Relaxed structures from a DFT study of these cases:
- tetrakis(dimethylamido)hafnium adsorbed on a full inhibitor layer of dichlorodimethylsilane (bound by SiMe2Cl2 + H* → SiC2H6Cl* + HCl; 3.3 per nm²) on amorphous HfO2 with 6.7 OH per nm²
- the reaction Hf(NMe2)4 → HfC8H24N4(H)* (in which the surface's O-H bond parts, with what it took from the surface in brackets; Hf(NMe2)4 = tetrakis(dimethylamido)hafnium) at a full inhibitor layer of dichlorodimethylsilane (bound by SiMe2Cl2 + H* → SiC2H6Cl* + HCl; 3.3 per nm²) on amorphous HfO2 with 6.7 OH per nm²
- the reaction O-[C2H6ClSi]* + Hf(NMe2)4 → O-Hf(NMe2)3* + [C2H6ClSi]NMe2 (Hf(NMe2)4 = tetrakis(dimethylamido)hafnium) at a full inhibitor layer of dichlorodimethylsilane (bound by SiMe2Cl2 + H* → SiC2H6Cl* + HCl; 3.3 per nm²) on amorphous HfO2 with 6.7 OH per nm²
- the reaction O-H* + Hf(NMe2)4 → O-Hf(NMe2)3* + HNMe2 (Hf(NMe2)4 = tetrakis(dimethylamido)hafnium) at a full inhibitor layer of dichlorodimethylsilane (bound by SiMe2Cl2 + H* → SiC2H6Cl* + HCl; 3.3 per nm²) on amorphous HfO2 with 6.7 OH per nm²
- tetrakis(dimethylamido)hafnium adsorbed on a full inhibitor layer of dichlorodimethylsilane (bound by SiMe2Cl2 + H* → SiC2H6Cl* + HCl; 3.3 per nm²), less one molecule per cell, on amorphous HfO2 with 6.7 OH per nm²
- the reaction O-H* + Hf(NMe2)4 → O-Hf(NMe2)3* + HNMe2 (Hf(NMe2)4 = tetrakis(dimethylamido)hafnium) at a full inhibitor layer of dichlorodimethylsilane (bound by SiMe2Cl2 + H* → SiC2H6Cl* + HCl; 3.3 per nm²), less one molecule per cell, on amorphous HfO2 with 6.7 OH per nm²
- the reaction Hf(NMe2)4 → HfC8H24N4(H)* (in which the surface's O-H bond parts, with what it took from the surface in brackets; Hf(NMe2)4 = tetrakis(dimethylamido)hafnium) at a full inhibitor layer of dichlorodimethylsilane (bound by SiMe2Cl2 + H* → SiC2H6Cl* + HCl; 3.3 per nm²), less one molecule per cell, on amorphous HfO2 with 6.7 OH per nm²
- the reaction O-[C2H6ClSi]* + Hf(NMe2)4 → O-Hf(NMe2)3* + [C2H6ClSi]NMe2 (Hf(NMe2)4 = tetrakis(dimethylamido)hafnium) at a full inhibitor layer of dichlorodimethylsilane (bound by SiMe2Cl2 + H* → SiC2H6Cl* + HCl; 3.3 per nm²), less one molecule per cell, on amorphous HfO2 with 6.7 OH per nm²

They can include metastable forms and reference structures, such as a clean host or a free molecule. Learned potentials proposed many of the starting structures, and made any amorphous part.

A slab (C16Cl4H58Hf29N4O63Si4), relaxed in r2SCAN+rVV10 with the first 49 atoms held:
178
Lattice="11.0452 0 0 -0.3012 10.8186 0 0 0 35" pbc="T T F"
H 3.936 6.808 6
O 4.147 7.473 6.655
H 0.503 1.544 7.021
H 2.618 3.776 7.005
O 1.034 0.885 7.479
O 1.971 3.436 7.627
H 6.892 8.544 7.691
O 1.544 9.102 7.869
O 9.528 8.735 8.066
Hf 3.057 7.979 8.209
H 4.377 10.627 8.22
O 2.018 6.307 8.3
O 4.565 9.685 8.311
O 6.901 8.257 8.61
Hf -0.088 9.996 8.559
O 10.165 4.413 8.75
Hf 2.333 1.742 8.914
O 4.261 1.958 8.916
Hf 1.026 4.792 8.981
H 6.879 6.044 8.958
O 9.872 0.572 9.287
O 6.962 5.309 9.578
O 7.571 2.533 9.751
Hf 8.725 8.243 9.782
O 1.72 0.124 9.932
Hf 5.617 9.168 10.042
O 1.548 3.061 10.13
Hf 8.717 4.309 10.109
O 3.958 7.954 10.117
Hf 5.618 2.347 10.356
O 9.403 6.454 10.389
O 10.53 9.066 10.431
O 5.564 0.263 10.567
Hf 8.797 1.012 10.78
O 7.66 9.826 10.836
O 0.983 5.385 10.872
O 5.046 4.194 10.951
O 6.887 7.56 10.973
O 9.74 2.813 11.216
Hf 6.206 5.764 11.69
O 1.466 8.172 11.661
Hf 0.733 10.249 11.7
Hf -0.152 6.857 11.828
Hf 0.517 3.438 11.92
O 7.726 4.499 11.956
O 4.279 2.079 12.061
O 6.846 1.814 12.203
Hf 3.387 7.977 12.179
O 5.192 9.052 12.168
O 9.967 0.19 12.259
O 0.996 1.495 12.344
O 4.186 6.14 12.374
O 10.281 5.048 12.59
O 2.785 10.191 12.581
Hf 5.185 0.314 12.651
Hf 4.059 3.95 12.826
O 9.391 8.119 12.831
Hf 7.371 8.656 12.769
O 2.072 4.037 13.143
O 6.784 6.842 13.444
O 6.732 10.44 13.493
Hf 7.434 3.181 13.573
O 5.8 4.336 13.621
O 0.435 9.914 13.732
O 0.384 6.874 13.912
Hf 10.771 1.074 13.982
O -0.055 3.164 14.193
O 8.849 1.783 14.323
O 3.001 8.1 14.267
O 4.489 0.075 14.556
Hf 10.246 5.155 14.57
O 3.85 2.787 14.762
O 8.268 4.752 14.787
Hf 10.131 8.616 14.771
Hf 2.252 10.118 14.755
O 6.476 1.857 14.904
O 1.561 1.236 15.041
H 4.926 6.412 14.974
O 7.847 8.674 14.979
Hf 1.884 3.359 15.083
Hf 7.864 0.203 15.151
O 3.18 5.238 15.175
Hf 7.478 6.578 15.391
Hf 1.856 6.845 15.396
O 9.565 10.524 15.361
O 9.535 6.838 15.63
O 0.758 5.025 15.811
O 5.408 6.325 15.814
Hf 4.831 1.538 15.937
O 0.959 8.667 15.869
O 3.435 0.044 16.688
O 6.591 0.224 16.819
H 8.535 3.227 16.905
H 10.1 4.073 17.038
Hf 4.179 5.029 16.951
H 10.945 1.916 17.135
O 2.637 3.434 17.131
O 5.34 3.265 17.154
H 4.58 8.861 17.165
O 2.749 6.616 17.27
O 7.375 6.013 17.357
H 2.992 0.043 17.543
H 1.022 0.634 17.53
C 9.202 3.768 17.58
H 8.427 8.751 17.687
C 0.577 1.551 17.909
H 5.883 3.24 17.959
H 2.679 7.039 18.135
H 5.634 7.782 18.084
C 5.15 8.759 18.09
Si 6.405 10.109 18.175
H 8.846 10.404 18.171
Si 1.826 2.824 18.425
H 9.517 3.09 18.373
Si 8.322 5.195 18.369
C 8.166 9.568 18.365
H 9.99 6.916 18.574
H -0.184 9.42 18.572
H 0.583 4.864 18.713
H -0.031 1.303 18.781
O 4.485 5.403 18.876
H 4.451 8.792 18.927
H 0.704 7.972 19.054
H 1.472 9.56 19.181
C 9.408 6.351 19.307
C 0.521 9.014 19.309
C 1.088 4.19 19.408
H 8.361 9.224 19.384
Cl 3.223 1.799 19.574
Cl 6.343 0.537 19.791
Cl 7.184 4.105 19.779
H 1.83 4.778 19.947
H 8.815 7.066 19.878
H 6.62 7.197 19.928
H 10.094 5.86 19.995
H 0.357 3.82 20.131
Si 4.55 5.929 20.405
H 10.347 0.17 20.504
Cl 2.865 7.209 20.614
N 0.036 9.127 20.66
C 5.997 7.029 20.806
H 1.041 0.301 20.881
C -0.164 10.516 21.045
H 5.653 7.998 21.169
H 3.34 4.089 21.544
H 5.088 3.867 21.636
H 6.623 6.575 21.578
C 4.289 4.608 21.675
H 8.273 10.034 21.709
H 9.775 4.364 21.797
H 10.638 10.603 22.118
H 8.767 5.765 22.176
H 1.163 4.465 22.41
Hf 10.742 8.104 22.39
H 2.303 9.841 22.35
C 9.647 5.205 22.5
N 10.817 6.056 22.555
H 6.945 9.237 22.551
H 4.29 5.063 22.669
C 7.972 9.61 22.668
C 0.914 5.32 23.057
H 1.794 5.962 23.114
N 8.871 8.555 23.084
C 2.263 9.583 23.41
H 7.931 10.433 23.401
H 9.422 4.76 23.483
N 1.135 8.721 23.689
H 3.215 9.089 23.664
H 2.219 10.518 23.99
H 0.72 4.911 24.062
H 7.39 7.486 24.15
C 8.392 7.92 24.297
H 9.056 7.106 24.603
C 1.081 8.347 25.087
H 8.319 8.629 25.135
H 0.244 7.668 25.279
H 2.001 7.829 25.399
H 0.958 9.22 25.746

A slab (C16Cl4H58Hf29N4O63Si4), relaxed in r2SCAN+rVV10 with the first 49 atoms held:
178
Lattice="11.0452 0 0 -0.3012 10.8186 0 0 0 35" pbc="T T F"
H 3.936 6.808 6
O 4.147 7.473 6.655
H 0.503 1.544 7.021
H 2.618 3.776 7.005
O 1.034 0.885 7.479
O 1.971 3.436 7.627
H 6.892 8.544 7.691
O 1.544 9.102 7.869
O 9.528 8.735 8.066
Hf 3.057 7.979 8.209
H 4.377 10.627 8.22
O 2.018 6.307 8.3
O 4.565 9.685 8.311
O 6.901 8.257 8.61
Hf -0.088 9.996 8.559
O 10.165 4.413 8.75
Hf 2.333 1.742 8.914
O 4.261 1.958 8.916
Hf 1.026 4.792 8.981
H 6.879 6.044 8.958
O 9.872 0.572 9.287
O 6.962 5.309 9.578
O 7.571 2.533 9.751
Hf 8.725 8.243 9.782
O 1.72 0.124 9.932
Hf 5.617 9.168 10.042
O 1.548 3.061 10.13
Hf 8.717 4.309 10.109
O 3.958 7.954 10.117
Hf 5.618 2.347 10.356
O 9.403 6.454 10.389
O 10.53 9.066 10.431
O 5.564 0.263 10.567
Hf 8.797 1.012 10.78
O 7.66 9.826 10.836
O 0.983 5.385 10.872
O 5.046 4.194 10.951
O 6.887 7.56 10.973
O 9.74 2.813 11.216
Hf 6.206 5.764 11.69
O 1.466 8.172 11.661
Hf 0.733 10.249 11.7
Hf -0.152 6.857 11.828
Hf 0.517 3.438 11.92
O 7.726 4.499 11.956
O 4.279 2.079 12.061
O 6.846 1.814 12.203
Hf 3.387 7.977 12.179
O 5.192 9.052 12.168
O 9.972 0.189 12.255
O 1.001 1.496 12.345
O 4.184 6.139 12.374
Hf 5.185 0.313 12.649
O 10.278 5.047 12.587
O 2.787 10.191 12.581
Hf 4.057 3.949 12.824
O 9.39 8.121 12.828
Hf 7.368 8.651 12.773
O 2.072 4.037 13.144
O 6.782 6.839 13.455
O 6.732 10.439 13.493
Hf 7.432 3.184 13.573
O 5.797 4.335 13.618
O 0.438 9.915 13.731
O 0.386 6.872 13.904
Hf 10.772 1.074 13.978
O -0.056 3.162 14.187
O 8.849 1.785 14.312
O 3.001 8.104 14.267
O 4.492 0.079 14.555
Hf 10.245 5.154 14.568
O 3.848 2.787 14.77
O 8.266 4.751 14.801
Hf 10.133 8.62 14.766
Hf 2.254 10.117 14.754
O 6.481 1.865 14.915
H 4.968 6.308 15.002
O 7.849 8.674 14.98
Hf 7.868 0.208 15.146
O 1.553 1.236 15.05
Hf 1.877 3.353 15.082
O 3.177 5.235 15.183
Hf 7.491 6.583 15.41
Hf 1.853 6.845 15.388
O 9.565 10.527 15.355
O 9.546 6.84 15.618
O 0.754 5.02 15.805
Hf 4.833 1.539 15.94
O 5.436 6.252 15.854
O 0.957 8.668 15.864
O 3.438 0.033 16.681
O 6.611 0.223 16.82
H 8.497 3.277 16.941
Hf 4.136 5.014 16.974
O 2.601 3.412 17.137
H 10.09 4.06 17.09
H 4.653 8.82 17.103
H 10.95 1.836 17.174
O 5.314 3.262 17.175
O 2.732 6.625 17.262
O 7.464 6.097 17.403
H 3 0.029 17.538
H 0.98 0.532 17.631
C 9.183 3.777 17.63
H 8.409 8.627 17.641
C 0.567 1.483 17.966
H 5.856 3.237 17.982
H 2.626 7.04 18.128
C 5.153 8.763 18.071
H 8.919 10.258 18.128
H 5.6 7.772 18.16
Si 6.448 10.078 18.152
C 8.191 9.462 18.31
Si 1.838 2.756 18.439
H 9.467 3.069 18.409
Si 8.337 5.222 18.429
H 10.991 1.3 18.848
H 4.398 8.877 18.85
H 0.395 4.637 18.891
O 4.427 5.421 18.897
H 10.162 6.808 18.913
H 8.346 9.108 19.332
Cl 3.298 1.747 19.526
C 1.109 4.071 19.489
C 9.418 6.269 19.509
Cl 6.476 0.491 19.798
Cl 7.103 4.155 19.783
H 1.849 4.777 19.857
H 8.815 7.007 20.04
H 6.502 7.253 20.028
H 10.357 10.164 20.122
H 0.593 3.629 20.344
H 9.941 5.671 20.257
H 0.83 9.26 20.28
Si 4.406 5.989 20.409
Cl 2.705 7.275 20.486
H 1.108 0.179 20.578
C 0.232 10.071 20.719
C 5.85 7.069 20.881
H 9.627 2.905 20.96
H 5.514 8.031 21.272
H 9.443 1.206 21.431
H 3.17 4.128 21.526
H 4.917 3.989 21.725
C 4.085 4.696 21.696
H 6.444 6.571 21.65
C 9.608 2.215 21.82
H 9.282 8.647 21.859
H 3.177 10.241 21.901
H 10.806 7.756 22.002
H 4.544 0.828 22.075
N -0.049 9.854 22.122
H 0.071 4.37 22.33
H 8.718 2.492 22.409
C 10.261 8.639 22.366
C 3.892 0.132 22.622
N 10.825 2.28 22.6
H 4.011 5.175 22.676
C -0.001 3.611 23.126
Hf 0.812 0.619 23.247
N 2.836 0.83 23.32
H 4.232 10.388 23.319
H 10.084 8.515 23.436
H 3.937 2.596 23.746
H 0.931 3.66 23.697
H 10.227 3.928 23.793
C 3.364 1.806 24.252
H 9.285 0.934 24.768
H 2.556 2.29 24.814
H 4.03 1.337 24.993
N 0.196 0.267 25.149
C 9.892 0.55 25.593
H 1.737 10.393 25.878
H 9.095 10.466 25.981
C 0.721 10.585 26.229
H 9.874 1.301 26.397
H 0.322 9.646 26.639
H 1.081 0.483 27.062

A slab (C16Cl4H58Hf29N4O63Si4), relaxed in r2SCAN+rVV10 with the first 49 atoms held:
178
Lattice="11.0452 0 0 -0.3012 10.8186 0 0 0 35" pbc="T T F"
H 3.936 6.808 6
O 4.147 7.473 6.655
H 0.503 1.544 7.021
H 2.618 3.776 7.005
O 1.034 0.885 7.479
O 1.971 3.436 7.627
H 6.892 8.544 7.691
O 1.544 9.102 7.869
O 9.528 8.735 8.066
Hf 3.057 7.979 8.209
H 4.377 10.627 8.22
O 2.018 6.307 8.3
O 4.565 9.685 8.311
O 6.901 8.257 8.61
Hf -0.088 9.996 8.559
O 10.165 4.413 8.75
Hf 2.333 1.742 8.914
O 4.261 1.958 8.916
Hf 1.026 4.792 8.981
H 6.879 6.044 8.958
O 9.872 0.572 9.287
O 6.962 5.309 9.578
O 7.571 2.533 9.751
Hf 8.725 8.243 9.782
O 1.72 0.124 9.932
Hf 5.617 9.168 10.042
O 1.548 3.061 10.13
Hf 8.717 4.309 10.109
O 3.958 7.954 10.117
Hf 5.618 2.347 10.356
O 9.403 6.454 10.389
O 10.53 9.066 10.431
O 5.564 0.263 10.567
Hf 8.797 1.012 10.78
O 7.66 9.826 10.836
O 0.983 5.385 10.872
O 5.046 4.194 10.951
O 6.887 7.56 10.973
O 9.74 2.813 11.216
Hf 6.206 5.764 11.69
O 1.466 8.172 11.661
Hf 0.733 10.249 11.7
Hf -0.152 6.857 11.828
Hf 0.517 3.438 11.92
O 7.726 4.499 11.956
O 4.279 2.079 12.061
O 6.846 1.814 12.203
Hf 3.387 7.977 12.179
O 5.192 9.052 12.168
O 9.97 0.188 12.257
O 1 1.495 12.345
O 4.184 6.139 12.377
Hf 5.185 0.313 12.65
O 10.278 5.046 12.586
O 2.787 10.191 12.582
Hf 4.056 3.949 12.822
O 9.391 8.12 12.831
Hf 7.369 8.651 12.772
O 2.071 4.032 13.144
O 6.783 6.841 13.454
O 6.732 10.439 13.493
Hf 7.433 3.186 13.571
O 5.796 4.338 13.612
O 0.439 9.914 13.732
O 0.389 6.87 13.903
Hf 10.772 1.074 13.979
O -0.056 3.162 14.186
O 8.851 1.788 14.314
O 3.003 8.105 14.268
O 4.49 0.075 14.557
Hf 10.245 5.153 14.566
O 3.849 2.792 14.778
O 8.268 4.752 14.801
Hf 10.135 8.62 14.769
Hf 2.254 10.115 14.757
O 6.476 1.87 14.903
H 4.992 6.217 14.969
O 7.849 8.675 14.984
Hf 7.869 0.212 15.142
O 1.553 1.235 15.052
Hf 1.875 3.352 15.084
O 3.173 5.229 15.177
Hf 7.495 6.585 15.41
Hf 1.857 6.842 15.384
O 9.566 10.528 15.356
O 9.55 6.839 15.618
O 0.752 5.016 15.807
O 5.446 6.193 15.829
Hf 4.836 1.535 15.939
O 0.959 8.665 15.866
O 3.439 0.045 16.693
O 6.6 0.243 16.804
H 4.809 8.722 16.853
H 8.489 3.282 16.977
Hf 4.134 4.997 16.97
O 2.595 3.407 17.15
H 10.088 4.063 17.073
H 10.888 1.839 17.229
O 5.305 3.238 17.203
O 2.725 6.598 17.261
O 7.46 6.11 17.4
H 2.993 0.049 17.545
H 1 0.577 17.591
C 9.191 3.798 17.638
H 8.395 8.642 17.747
C 5.146 8.718 17.892
C 0.554 1.492 17.979
H 5.847 3.215 18.007
H 2.627 7.026 18.123
H 5.58 7.742 18.103
Si 6.391 10.062 18.111
H 8.843 10.323 18.09
C 8.145 9.519 18.348
H 9.491 3.111 18.429
Si 8.37 5.267 18.422
Si 1.798 2.788 18.451
H 4.272 8.862 18.527
H 10.188 6.872 18.713
H 0.505 4.806 18.771
H -0.013 1.24 18.88
O 4.472 5.444 18.875
C 1.075 4.159 19.44
C 9.491 6.372 19.394
H 8.319 9.268 19.398
H 10.647 9.573 19.476
Cl 3.196 1.793 19.621
Cl 6.252 0.436 19.753
Cl 7.186 4.228 19.843
H 1.843 4.775 19.904
H 8.926 7.147 19.914
H 6.677 7.16 19.935
H 10.068 5.835 20.145
H 0.41 3.788 20.224
Si 4.48 6.108 20.347
Cl 2.769 7.383 20.394
H 9.349 0.622 20.494
C -0.106 9.404 20.523
H 0.164 8.352 20.619
C 5.911 7.244 20.704
H 0.799 10.008 20.705
H 5.588 8.284 20.756
C 9.842 0.324 21.432
H 3.284 4.293 21.549
N 9.885 9.735 21.455
H 10.732 0.962 21.565
C 4.181 4.89 21.71
H 6.372 6.99 21.662
H 5.027 4.207 21.802
H 9.279 4.942 22.127
H 0.568 5.844 22.119
H 9.142 0.571 22.24
H 6.543 10.319 22.416
H 4.067 5.426 22.657
H 8.018 5.868 22.94
C 9.077 5.603 22.984
C 0.272 6.438 22.997
N 9.911 6.784 22.957
H 0.9 7.333 23.001
H 5.381 9.126 23.003
Hf 9.326 8.729 23.139
C 6.272 9.709 23.279
H 1.045 9.849 23.302
N 7.369 8.851 23.663
H 9.24 5.006 23.895
H 0.526 5.85 23.893
H 5.976 10.382 24.097
C 0.777 9.998 24.353
H 6.213 7.283 24.504
H 1.238 0.244 24.583
N 10.454 9.596 24.603
C 7.021 7.982 24.77
H 1.492 9.424 24.963
H 7.883 7.374 25.079
H 6.689 8.549 25.653
C 10.066 9.852 25.971
H 9.034 9.54 26.148
H 10.436 0.104 26.221
H 10.707 9.313 26.686

A slab (C8Cl4H34Hf28O63Si4), relaxed in r2SCAN+rVV10 with the first 49 atoms held:
141
Lattice="11.0452 0 0 -0.3012 10.8186 0 0 0 30" pbc="T T F"
H 3.936 6.808 6
O 4.147 7.473 6.655
H 0.503 1.544 7.021
H 2.618 3.776 7.005
O 1.034 0.885 7.479
O 1.971 3.436 7.627
H 6.892 8.544 7.691
O 1.544 9.102 7.87
O 9.528 8.735 8.066
Hf 3.057 7.979 8.209
H 4.377 10.627 8.22
O 2.018 6.307 8.3
O 4.565 9.685 8.312
O 6.901 8.257 8.61
Hf -0.088 9.996 8.559
O 10.165 4.413 8.75
Hf 2.333 1.742 8.914
O 4.261 1.958 8.916
Hf 1.026 4.792 8.981
H 6.879 6.044 8.958
O 9.872 0.572 9.287
O 6.962 5.309 9.578
O 7.571 2.533 9.751
Hf 8.725 8.243 9.782
O 1.72 0.124 9.932
Hf 5.617 9.168 10.042
O 1.548 3.061 10.13
Hf 8.717 4.309 10.109
O 3.958 7.954 10.117
Hf 5.618 2.347 10.356
O 9.403 6.454 10.389
O 10.53 9.066 10.431
O 5.564 0.263 10.567
Hf 8.797 1.012 10.78
O 7.66 9.826 10.836
O 0.983 5.385 10.872
O 5.046 4.194 10.951
O 6.887 7.56 10.973
O 9.74 2.813 11.216
Hf 6.206 5.764 11.69
O 1.466 8.172 11.661
Hf 0.733 10.249 11.7
Hf -0.152 6.857 11.828
Hf 0.517 3.438 11.92
O 7.726 4.499 11.956
O 4.279 2.079 12.061
O 6.846 1.814 12.203
Hf 3.387 7.977 12.179
O 5.192 9.052 12.168
O 9.971 0.189 12.257
O 1.001 1.495 12.346
O 4.183 6.138 12.375
Hf 5.184 0.312 12.649
O 10.277 5.046 12.586
O 2.788 10.192 12.582
Hf 4.057 3.949 12.823
O 9.39 8.121 12.829
Hf 7.367 8.651 12.773
O 2.071 4.034 13.144
O 6.782 6.84 13.456
O 6.731 10.439 13.493
Hf 7.432 3.185 13.572
O 5.796 4.336 13.616
O 0.439 9.916 13.731
O 0.386 6.871 13.902
Hf 10.772 1.074 13.979
O -0.056 3.162 14.187
O 8.85 1.787 14.313
O 3.003 8.104 14.266
O 4.491 0.077 14.557
Hf 10.244 5.153 14.566
O 3.848 2.788 14.777
O 8.266 4.751 14.803
Hf 10.133 8.62 14.765
Hf 2.254 10.116 14.757
O 6.479 1.868 14.91
H 4.982 6.256 14.991
O 7.85 8.675 14.983
Hf 7.869 0.21 15.143
O 1.551 1.235 15.056
Hf 1.875 3.352 15.083
O 3.175 5.229 15.181
Hf 7.493 6.584 15.412
Hf 1.855 6.843 15.382
O 9.566 10.528 15.355
O 9.549 6.84 15.617
O 0.752 5.018 15.805
O 5.442 6.217 15.848
Hf 4.836 1.537 15.94
O 0.96 8.666 15.863
O 3.445 0.036 16.69
O 6.617 0.236 16.818
H 8.487 3.286 16.977
Hf 4.128 5.004 16.976
H 4.75 8.771 16.992
O 2.589 3.406 17.147
H 10.083 4.071 17.081
O 5.305 3.25 17.194
H 10.885 1.802 17.275
O 2.727 6.615 17.256
O 7.469 6.115 17.406
H 3.012 0.027 17.549
H 1.02 0.549 17.586
C 9.187 3.797 17.643
H 8.433 8.661 17.697
C 0.577 1.454 18
H 5.846 3.225 18
C 5.18 8.738 17.996
H 2.616 7.035 18.12
H 5.629 7.755 18.137
Si 6.441 10.08 18.143
H 8.908 10.317 18.126
C 8.198 9.513 18.338
H 9.489 3.103 18.427
Si 8.352 5.254 18.435
Si 1.814 2.764 18.451
H 4.367 8.859 18.712
H 0.47 4.741 18.774
H 10.171 6.857 18.849
H 0.037 1.187 18.915
O 4.429 5.436 18.891
C 1.064 4.118 19.444
H 8.361 9.201 19.371
C 9.446 6.329 19.475
Cl 3.253 1.787 19.588
Cl 6.372 0.469 19.786
Cl 7.137 4.207 19.819
H 1.813 4.765 19.896
H 8.846 7.076 19.997
H 6.547 7.202 20.015
H 0.416 3.734 20.234
H 9.989 5.756 20.226
Si 4.385 6.059 20.381
Cl 2.671 7.33 20.406
C 5.82 7.162 20.825
H 5.492 8.179 21.046
H 3.174 4.208 21.526
C 4.071 4.8 21.701
H 6.327 6.764 21.706
H 4.918 4.113 21.764
H 3.967 5.303 22.666

A slab (C16Cl4H58Hf29N4O63Si4), relaxed in r2SCAN+rVV10 with the first 49 atoms held:
178
Lattice="11.0452 0 0 -0.3012 10.8186 0 0 0 35" pbc="T T F"
H 3.936 6.808 6
O 4.147 7.473 6.655
H 0.503 1.544 7.021
H 2.618 3.776 7.005
O 1.034 0.885 7.479
O 1.971 3.436 7.627
H 6.892 8.544 7.691
O 1.544 9.102 7.869
O 9.528 8.735 8.066
Hf 3.057 7.979 8.209
H 4.377 10.627 8.22
O 2.018 6.307 8.3
O 4.565 9.685 8.311
O 6.901 8.257 8.61
Hf -0.088 9.996 8.559
O 10.165 4.413 8.75
Hf 2.333 1.742 8.914
O 4.261 1.958 8.916
Hf 1.026 4.792 8.981
H 6.879 6.044 8.958
O 9.872 0.572 9.287
O 6.962 5.309 9.578
O 7.571 2.533 9.751
Hf 8.725 8.243 9.782
O 1.72 0.124 9.932
Hf 5.617 9.168 10.042
O 1.548 3.061 10.13
Hf 8.717 4.309 10.109
O 3.958 7.954 10.117
Hf 5.618 2.347 10.356
O 9.403 6.454 10.389
O 10.53 9.066 10.431
O 5.564 0.263 10.567
Hf 8.797 1.012 10.78
O 7.66 9.826 10.836
O 0.983 5.385 10.872
O 5.046 4.194 10.951
O 6.887 7.56 10.973
O 9.74 2.813 11.216
Hf 6.206 5.764 11.69
O 1.466 8.172 11.661
Hf 0.733 10.249 11.7
Hf -0.152 6.857 11.828
Hf 0.517 3.438 11.92
O 7.726 4.499 11.956
O 4.279 2.079 12.061
O 6.846 1.814 12.203
Hf 3.387 7.977 12.179
O 5.192 9.052 12.168
O 9.999 0.16 12.218
O 1.008 1.503 12.359
O 4.136 6.122 12.38
Hf 5.194 0.316 12.636
O 10.309 5.051 12.599
O 2.797 10.175 12.576
Hf 4.032 3.938 12.804
O 9.394 8.117 12.78
Hf 7.354 8.656 12.781
O 2.064 4.052 13.25
O 6.824 6.815 13.402
Hf 7.426 3.213 13.588
O 5.759 4.348 13.619
O 6.654 10.437 13.558
O 0.446 9.9 13.74
Hf 10.713 1.042 13.946
O 0.396 6.926 13.923
O 8.786 1.708 14.193
O 10.943 3.129 14.221
O 3.002 8.133 14.293
O 4.377 0.365 14.487
Hf 10.309 5.185 14.568
O 8.353 4.71 14.69
Hf 10.09 8.589 14.722
Hf 2.287 10.16 14.713
O 3.756 3.029 14.949
O 7.924 8.701 14.882
O 1.49 1.174 15.068
O 6.488 1.997 15.05
Hf 7.841 0.206 15.18
Hf 1.781 3.184 15.191
O 9.546 10.533 15.335
Hf 7.42 6.572 15.381
Hf 1.891 6.981 15.504
O 9.524 6.835 15.619
O 0.978 5.058 15.68
O 0.953 8.646 15.949
Hf 4.82 1.653 16.026
O 5.731 7.33 16.026
H 9.745 2.999 16.395
O 3.465 0.041 16.62
H 8.023 2.663 16.551
H 5.06 6.928 16.588
O 6.482 0.22 16.799
O 3.038 6.205 16.965
C 8.914 2.963 17.103
O 7.452 5.496 17.12
H 10.709 0.829 17.173
H 0.735 10.581 17.307
O 1.981 3.088 17.386
H 8.065 8.428 17.543
H 4.387 8.874 17.455
H 2.817 10.751 17.513
O 4.73 3.099 17.603
H 8.788 10.038 17.72
C 0.477 0.531 17.83
H 9.129 2.211 17.862
Si 8.486 4.585 17.929
H 10.862 5.282 17.935
C 8.036 9.353 18.121
H 5.514 3.21 18.165
Si 6.344 10.118 18.164
Hf 3.319 4.76 18.291
H 9.767 6.609 18.369
H 1.492 8.713 18.428
C 4.888 9.027 18.408
Si 1.37 2.002 18.486
C 9.967 5.544 18.508
H 0.027 0.08 18.72
H 5.169 8.053 18.802
H 2.754 7.67 19.116
H 8.335 9.114 19.14
H 4.205 9.495 19.115
H 7.174 7.067 19.187
O 4.925 5.368 19.255
H 10.28 2.777 19.413
H 0.598 6.77 19.418
C 1.9 8.291 19.356
Cl 3.035 1.235 19.525
H 10.501 8.933 19.458
H 10.167 5.337 19.563
Cl 7.588 3.819 19.654
Cl 6.701 0.607 19.772
C 0.255 2.674 19.779
O 2.218 5.082 19.81
H 2.228 9.111 19.994
N 0.888 7.499 20.064
H 0.562 3.623 20.202
C 7.029 7.027 20.266
C 10.768 8.344 20.342
H 0.225 1.926 20.575
Si 5.588 5.913 20.625
H 9.913 7.732 20.614
H 7.939 6.632 20.713
H 6.868 8.035 20.651
H -0.052 9.022 21.166
H 2.64 2.946 21.47
Cl 4.167 7.271 21.467
H 5.615 3.681 21.676
Hf 1.692 5.833 21.761
C 5.854 4.695 21.997
H 8.853 5.521 21.957
H 2.251 9.087 22.042
H 9.759 3.25 22.246
N 10.888 5.042 22.229
H 6.899 4.706 22.311
H 9.901 6.901 22.384
H 0.446 3.042 22.536
C 2.933 3.1 22.508
C 9.724 5.839 22.548
H 3.979 2.776 22.611
C 10.646 3.699 22.72
H 5.222 4.943 22.845
N 2.748 4.479 22.894
C 1.878 8.808 23.027
H 2.338 2.412 23.132
N 1.494 7.418 23.084
H 1.03 9.472 23.264
H 9.44 5.719 23.605
H 10.46 3.71 23.806
H 2.672 9.046 23.753
C 3.126 4.664 24.281
C 0.918 7.144 24.39
H 4.122 4.242 24.483
H 3.152 5.722 24.541
H 0.634 6.094 24.487
H 0.021 7.757 24.572
H 2.429 4.157 24.967
H 1.628 7.371 25.199
